bixbyite indium sesquioxide [Ia-3, no. 206], Pt substituting for In, In site with S6 symmetry, charge state +1, free-carrier scattering neglected, defect concentration 1 × 10²⁰ cm⁻³, at 300 K, within the RTA | r2SCAN + T-matrix and Boltzmann transport (remark: this method missed its lab check on dopants that give free carriers; the defect's scattering is probably a little low) | phonon frequency at 50% thermal conductivity accumulation 1.5 THz | phonon MFP at 50% thermal conductivity accumulation 120 nm
zinc-blende gallium(III) arsenide [F-43m, no. 216], Se substituting for As, q = +1, defect density 1×10²⁰ cm⁻³, RTA at 300 K, without phonon-carrier scattering | r2SCAN + T-matrix and Boltzmann transport (remark: this method missed its lab check on dopants that give free carriers; the defect's scattering is probably a little low) | phonon frequency at 50% thermal conductivity accumulation 1.7 THz | phonon MFP at 50% thermal conductivity accumulation 190 nm
diamond (carbon), interstitial Zn, q = +2, defect density 1×10²⁰ cm⁻³, RTA at 300 K, without phonon-carrier scattering | HSE06 (partly with r2SCAN force constants) + T-matrix and Boltzmann transport (remark: the same calculation in r2SCAN missed its lab check on dopants that give free carriers; may not be converged in the phonon mesh; from a small supercell, whose images affect the defect strongly) | phonon frequency at 50% thermal conductivity accumulation 8.1 THz | phonon MFP at 50% thermal conductivity accumulation 220 nm
zinc-blende GeSi [F-43m], Zr on Ge's site, ordered model, neutral, Zr relaxed off the site, 1e20 defects/cm³, 300 K, relaxation-time approximation | r2SCAN + T-matrix and Boltzmann transport (remark: this method missed its lab check; the real, disordered material conducts heat much less well) | phonon frequency at 50% thermal conductivity accumulation 1.4 THz | phonon MFP at 50% thermal conductivity accumulation 820 nm
beta-Si3N4 [P63/m], B on N's site, 2c (on the threefold axis) N site, neutral, B relaxed off the site, 1e20 defects/cm³, 300 K, relaxation-time approximation | PBEsol (partly with r2SCAN force constants) + T-matrix and Boltzmann transport (remark: the same calculation in r2SCAN missed its lab check; this method makes the pure crystal's conductivity far too high) | phonon frequency at 50% thermal conductivity accumulation 3.9 THz | phonon MFP at 50% thermal conductivity accumulation 280 nm
monoclinic hafnium dioxide [P2_1/c, no. 14], Si substituting for Hf, charge state 0, optimized geometry with off-center Si, 1E20 defects/cc, 300 K, BTE-RTA | r2SCAN + T-matrix and Boltzmann transport (remark: this method missed its lab check; the host's anharmonic force constants fit less well than usual) | phonon frequency at 50% thermal conductivity accumulation 2.0 THz | phonon MFP at 50% thermal conductivity accumulation 33 nm
cubic aluminium antimonide, interstitial O, q = -2, defect density 1×10²⁰ cm⁻³, RTA at 300 K, without phonon-carrier scattering | PBEsol (partly with r2SCAN force constants) + T-matrix and Boltzmann transport (remark: the same calculation in r2SCAN missed its lab check on dopants that give free carriers; the defect's scattering is probably a little low) | phonon frequency at 50% thermal conductivity accumulation 0.85 THz | phonon MFP at 50% thermal conductivity accumulation 620 nm
zinc-blende BP [F-43m], W on B's site, charge +1, 2 unpaired electrons, no free-carrier scattering, 1e20 defects/cm³, 300 K, relaxation-time approximation | PBEsol (partly with r2SCAN force constants) + T-matrix and Boltzmann transport (remark: the same calculation in r2SCAN missed its lab check on dopants that give free carriers; leaves out scattering by the defect's spin or reorientation; from a small supercell, whose images affect the defect strongly) | phonon frequency at 50% thermal conductivity accumulation 5.7 THz | phonon MFP at 50% thermal conductivity accumulation 79 nm